beta-Ga2O3 (C2/m), F on O's site next to a vacancy of Ga, in its lowest form at each charge / DD-r2SCAN (remark: not checked against measurements) / transition level above valence band (-1/-2): 2.96 eV / pressure coefficient of the transition level's height above the valence band (-1/-2): 15 meV/GPa / pressure coefficient of the transition level's depth below the conduction band (-1/-2): 30 meV/GPa
Cl-for-Mo substitution at the (103)[010] symmetric tilt grain boundary in MoSi$_{2}$ with the C11b structure, one segregated atom for every 0.99 nm² of boundary / PBEsol (remark: not checked against measurements) / segregation energy from a substitutional site in bulk MoSi2 (negative if bound) (most stable site): -0.96 eV